Crystal; System; Functional; Remark; C44 [GPa]; C55 [GPa]; C66 [GPa]
polar o-HfO₂ co-doped on the cation sublattice with Mg (6.25%) and Mo (6.25%); mechanically free, single Hf₂₈Mg₂Mo₂O₆₄ SQS, monodomain, long axis as 1, polarization as 3, sign of P taken from the fluorite reference; r2SCAN+rVV10; not checked against measurements; 89; 86; 124